compound; space group; system; functional; remark; result
ordered LiBa₀.₅Ca₀.₅P; No. 164; -; DFT (LDA); -; directional harmonic mean hole mass ⟨1/mh*⟩⁻¹ 0.208 m₀
HfZrTi2O8; P2; -; DFT-PBEsol; -; directional harmonic mean hole mass ⟨1/mh*⟩⁻¹ 1.485 m₀
ordered In₀.₆Ga₀.₄P; No. 119; -; DFT-r2SCAN; -; directional harmonic mean hole mass ⟨1/mh*⟩⁻¹ 0.203 m₀
CaGeSeO₆; No. 149; -; DFT (LDA); doubtful; directional harmonic mean hole mass ⟨1/mh*⟩⁻¹ 6.329 m₀
CsRbCdPb; Ama2; -; DFT-r2SCAN; -; "directional harmonic mean hole mass ⟨1/mh*⟩⁻¹ 1.347 m₀; formation energy referenced to the Cmcm phases of Cs₂CdPb and Rb₂CdPb 3.623 meV/atom"
ordered MoSe₁.₅Te₀.₅; No. 12; nanosheet, 1-layer slab; rVV10; -; directional harmonic mean hole mass ⟨1/mh*⟩⁻¹ 0.727 m₀
Zn₃Al₂Te₆; No. 146; -; DFT (LDA); -; directional harmonic mean hole mass ⟨1/mh*⟩⁻¹ 0.607 m₀
ordered CaBiO₂I₀.₅Br₀.₅; No. 6; -; DFT-PBEsol; -; "directional harmonic mean hole mass ⟨1/mh*⟩⁻¹ 1.734 m₀; formation energy referenced to the Cmcm phases of CaBiO₂I and CaBiO₂Br 3.456 meV/atom"
ordered Ca₂Sn₀.₅Ge₀.₅Te₃; No. 12; -; DFT-PBEsol; -; "directional harmonic mean hole mass ⟨1/mh*⟩⁻¹ 0.319 m₀; Voigt–Reuss–Hill shear modulus 25.63 GPa; VRH Young's modulus 64.24 GPa; frequency of the highest optical mode at Γ in the computed cell 201.5 1/cm; Poisson's ratio from the Hill-averaged bulk and shear moduli 0.253; aggregate compressional wave velocity VP 3.910 km s⁻¹"
ScBiSb₂Se₆; No. 8; nanosheet, N = 2 layers; rVV10; -; directional harmonic mean hole mass ⟨1/mh*⟩⁻¹ 1.039 m₀
ordered In₀.₅Ga₀.₅S; No. 8; -; DFT (LDA); -; directional harmonic mean hole mass ⟨1/mh*⟩⁻¹ 0.371 m₀
As₂S₂Se; No. 14; nanosheet, 1-layer slab; rVV10; -; directional harmonic mean hole mass ⟨1/mh*⟩⁻¹ 1.259 m₀
La₂GeI₂; No. 164; -; rVV10; doubtful; directional harmonic mean hole mass ⟨1/mh*⟩⁻¹ 0.463 m₀
ordered Mo₀.₅W₀.₅SSe; No. 10; -; DFT (LDA); -; directional harmonic mean hole mass ⟨1/mh*⟩⁻¹ 0.900 m₀
Hf₂ZrSnS₈; No. 6; -; r²SCAN+D3(BJ); -; directional harmonic mean hole mass ⟨1/mh*⟩⁻¹ 0.831 m₀
Ba₂CaAg₂S₄; No. 12; -; SOGGA; -; directional harmonic mean hole mass ⟨1/mh*⟩⁻¹ 0.545 m₀